Simulation summary

BClO$_7$Tm$_4$ [P2$_1$/c]
functional: r2SCAN shifted to the HSE06 gap
refractive index n (λ → ∞): 1.86
ε$_∞$: 3.47
index of refraction n for 589 nm light: 1.89
long-wavelength birefringence: 0.047
birefringence at 589 nm: 0.050
Abbe coefficient: 55

Ba-Au-In-Al compound Ba$_2$Au$_3$InAl$_4$ [P$\bar{4}$m2]
functional: r2SCAN
real part of the dielectric function at 633 nm: -7.0
imaginary part of the relative permittivity at 633 nm: 16

calcium silver antimonide (Ca$_5$Ag$_2$Sb) [I4/mcm]
functional: r2SCAN
net magnetization: 0.023 T
spin polarization of the density of states at the Fermi level: 24 %

samarium europium beryllium oxide (Sm$_2$EuBeO$_5$) [P2$_1$/c]
functional: r2SCAN
Sm 5d orbital occupancy per atom: 1.3
occupied Sm 5d band center relative to the valence band maximum: -6.00 eV
Eu 5d orbital occupancy per atom: 0.9
occupied Eu 5d band center relative to the valence band maximum: -5.66 eV
Eu 4f orbital occupancy per atom: 6.9
occupied Eu 4f band center relative to the valence band maximum: -0.17 eV